Computed values

Crystal  Symmetry  System  Theory  Remark  Result
Mo diffusion along the Σ11 (113)[1-10] symmetric tilt grain boundary in fcc Rh  -  -  r2SCAN  this method missed its lab check  migration energy of the substitutional molybdenum–rhodium vacancy complex along [1-10] 1.02 eV; migration energy of the substitutional molybdenum–rhodium vacancy complex along [33-2] 1.96 eV
monoclinic HfO2  P21/c  W on Hf's site next to interstitial H, net spin 2 μB at charge -1 and 1 μB at charge -2, in a metastable form at charge -2  r2SCAN  one charge would lose its carrier to a band; from an extrapolated curve; such values missed their lab check  E_rel (q = -2, from the q = -1 geometry) 0.78 eV; Huang-Rhys parameter for charge state -2, from the relaxed geometry of charge state -1 26
C  Fd-3m  Mo on C's site, charge -1, spin 1/2, about D2d symmetry, nucleus: C with 4 C at 1.53 to 1.55 Å, 4.38 Å from the atom with the most spin, mean of 4 alike  PBEsol on HSE06 geometries  -  isotropic HFCC for ¹³C 3.74 MHz; dipolar ¹³C hyperfine coupling constant T (A∥ = a_iso + 2T) 0.26 MHz; Voronoi spin population of the atom 0.001 electrons
clean AlN(000-1)-2×2 with Al adatoms  -  reaction GeH4(g) → GeH3* + H* (dissociative adsorption; GeH3 goes to the Al adatom and H to the N rest atom) at an adatom and the nearest rest atom (bare Al and bare N), 1.00 nm² cell  r2SCAN+rVV10  -  change in the pre-reaction adsorption energy on including ZPE 0.04 eV
wurtzite ZnO  P63mc, No. 186  Te substituting for O, net magnetization 1 μB (q = +1), 0 μB (q = 0)  DD-r2SCAN  -  mass-weighted lattice relaxation ΔQ between the +1 and 0 charge states 2.63 amu^½ Å; maximum atomic displacement between charge states +1 and 0 0.21 Å
c-Si  -  pair made of Pt on a lattice site and interstitial Li, charge -1, spin 1, about Cs symmetry, nucleus: Si with 4 Si at 2.35 to 2.36 Å, 3.82 Å from the atom with the most spin, mean of 2 alike  PBEsol on HSE06 geometries  the ground state is unsure; sensitive to the k-mesh  Voronoi spin population of the atom 0.033 electrons
MgAl2O4 spinel  -  interstitial P  r2SCAN  the guest may have taken a host atom's site; this charge state isn't settled  nearest-neighbour distance dNN of P (neighbour: O), charge +5 1.53 Å; nearest-neighbour distance dNN of P (neighbour: Al), charge -3 2.19 Å
PFO* → PF* + O* on Co(0001)  -  -  optB88-vdW//rev-vdW-DF2  the same calculation in rev-vdW-DF2 missed its lab check  activation energy (Ea) relative to the adsorbed reactant state 0.76 eV
monoclinic As2Se3  P21/c, No. 14  Te substituting for Se, Wyckoff site 4e with 2 As neighbors at an average distance of 2.45 Å, under the growth conditions most favorable to the defect, Δμ_Te = -0.01 eV and Δμ_Se = -0.23 eV relative to the elemental phases  r2SCAN+rVV10 with HSE06 band edges  not checked against measurements  defect formation energy ΔHD,q (q = +2, EF = EV) 0.10 eV; defect formation energy ΔHD,q (q = 0, EF = EV) 0.03 eV; defect formation energy at mid-gap 0.03 eV
near-interface V_As at the cation-terminated In0.5Ga0.5As(001)/Al2O3 interface  -  interface 1, upper (001) surface of In0.5Ga0.5As, cation-terminated, adjoining Al2O3: site 2.0 Å within In0.5Ga0.5As, bonded to 2 Ga + 2 In  r2SCAN  one site in one model; includes a wider rearrangement of the stack; not converged with the cell's size; the same calculation in HSE06 missed its lab check  disproportionation energy U_eff for 2 D^q → D^(q+1) + D^(q−1), q = -2 -0.57 eV
bare Cu(110)  -  ordered monolayer of the amine C18H39N (R-NH2 → RNH2*, R = octadecyl), 4.46 molecules per nm², 2 per cell  rev-vdW-DF2  this kind of calculation missed its lab check; such tilts were far too large  average tilt of the tails away from the perpendicular to the surface 38 deg
a shorted capacitor of polar (Pca21) Hf0.5Zr0.5O2 (001) between Ti-ended TiN(111) electrodes  -  8 cation planes thick, ordered alloy, rock-salt TiN strained to fit the film, single domain, polarization counted from cubic fluorite, with Si in place of all the outermost cations at its top interface, polarized away from the top interface  RPBE on r2SCAN+rVV10 geometries  not checked against measurements; an interface reacted; the film became distorted at an interface  Ez in the film (+z along the out-of-plane polarization) -6.7 MV/cm